crystal, system, functional, remark, result
amorphous Si3N4 with 4.3×10¹⁴ cm⁻² NH2 and 4.3×10¹⁴ cm⁻² NH, "reaction [C2F3O2]* + Ru(tmm)(CO)3 → [C2F3O2]Ru(tmm)(CO)2* + CO (Ru(tmm)(CO)3 = tricarbonyl(trimethylenemethane)ruthenium) at a full inhibitor layer of CF3COOH (bound by CF3COOH + NH2* → C2O2F3* + NH3; 3.4 per nm²), 1.16 nm² cell", rev-vdW-DF2//r2SCAN+rVV10, not checked against measurements; an unconfirmed saddle; its edge-sharing tetrahedra may be unusually reactive; one patch of a glass that a learned potential made; the slab has a lower form, apparent activation energy relative to the separated reactants 1.38 eV; activation energy Ea referenced to the adsorbed state 1.79 eV
clean TiN(100) surface, "reaction RuCp2 → C10H9Ru* + H* (by C-H scission, with the H going to the surface's N; RuCp2 = bis(cyclopentadienyl)ruthenium) at a full inhibitor layer of ethanol (bound by EtOH → C2H5O* + ½ H2; 6.7 per nm²), 1.78 nm² cell", r2SCAN+rVV10, "not checked against measurements; from a constrained structure, not a true saddle", "apparent activation energy relative to the separated reactants 3.62 eV; activation energy Ea referenced to the adsorbed state 4.12 eV; ΔETS = ETS(with inhibitor) − ETS(without inhibitor), best site on each surface 3.38 eV"
a-HfO2 with an OH site density of 6.7 sites/nm², "reaction O-H* + HfCl4 → O-HfCl3* + HCl at a full inhibitor layer of CF3COOH (bound by CF3COOH + OH* → C2O2F3* + H2O; 4.2 per nm²), less one molecule per cell,, 1.19 nm² cell", HSE06-D3(BJ)//r2SCAN+rVV10, "not checked against measurements; from a constrained structure, not a true saddle; one patch of a glass that a learned potential made; the products lie above the transition state", "apparent activation energy relative to the separated reactants -0.01 eV; ΔETS = ETS(with inhibitor) − ETS(without inhibitor), best site on each surface 1.76 eV"
W(110) (clean surface), "reaction SiH2(NEt2)2 → SiH(NEt2)2* + H* (SiH2(NEt2)2 = bis(diethylamino)silane) at a full inhibitor layer of aniline (bound by aniline → C6H6N* + ½ H2; 2.0 per nm²), less one molecule per cell,, 1.48 nm² cell", rev-vdW-DF2//r2SCAN+rVV10, not checked against measurements, "apparent activation energy relative to the separated reactants -3.46 eV; activation energy Ea referenced to the adsorbed state 0.14 eV; ΔETS = ETS(with inhibitor) − ETS(without inhibitor), best site on each surface -0.06 eV; ΔE_rxn (separated reactants → adsorbed products) -3.62 eV"
a-Al2O3 with an OH site density of 7.2 sites/nm², "reaction O-H* + MoO2Cl2 → O-MoO2Cl* + HCl at a full inhibitor layer of CF3COOH (bound by CF3COOH + OH* → C2O2F3* + H2O; 3.6 per nm²), less one molecule per cell,, 1.11 nm² cell", HSE06-D3(BJ)//r2SCAN+rVV10, not checked against measurements; one patch of a glass that a learned potential made; the slab has a lower form, "apparent activation energy relative to the separated reactants -0.37 eV; activation energy Ea referenced to the adsorbed state 0.82 eV; ΔE_rxn (separated reactants → adsorbed products) -0.76 eV; reaction energy to the fully separated products, referenced to the separated reactants -0.38 eV"
Ru(0001) (clean surface), "reaction HfCp(OMe)3 → Hf(C5H5)(OMe)2* + OMe* (HfCp(OMe)3 = (cyclopentadienyl)trimethoxohafnium) at a full inhibitor layer of bis(dimethylamino)dimethylsilane (bound by SiMe2(NMe2)2 → SiC6H17N2* + ½ H2; 1.9 per nm²), 1.57 nm² cell", r2SCAN+rVV10, "not checked against measurements; the inhibitors move aside, over an unknown barrier", "apparent activation energy relative to the separated reactants 1.70 eV; activation energy Ea referenced to the adsorbed state 2.48 eV; ΔETS = ETS(with inhibitor) − ETS(without inhibitor), best site on each surface 4.14 eV; ΔE_rxn (separated reactants → adsorbed products) 1.00 eV"
amorphous SiO2 with 4.1 OH per nm², "reaction O-H* + MoCl5 → O-MoCl4* + HCl at a full inhibitor layer of trimethoxy(phenyl)silane (bound by SiPh(OMe)3 + H* → SiC8H11O2* + CH4O; 2.1 per nm²), less one molecule per cell,, 1.45 nm² cell", r2SCAN+rVV10, not checked against measurements; one patch of a glass that a learned potential made; the reference layer relaxed to a lower form; the slab has a lower form, "apparent activation energy relative to the separated reactants 0.04 eV; activation energy Ea referenced to the adsorbed state 1.22 eV; ΔETS = ETS(with inhibitor) − ETS(without inhibitor), best site on each surface 0.45 eV; ΔE_rxn (separated reactants → adsorbed products) -0.77 eV; reaction energy to the fully separated products, referenced to the separated reactants -0.43 eV"
Cu(111) (clean surface), "reaction C4H9S* + NH3 → BuSH + NH2* at a full inhibitor layer of butanethiol (bound by BuSH → C4H9S* + ½ H2; 6.1 per nm²), 1.48 nm² cell", r2SCAN+rVV10, this method missed its lab check on layers' densities and losses; a higher saddle may lie on the way, apparent activation energy relative to the separated reactants 1.56 eV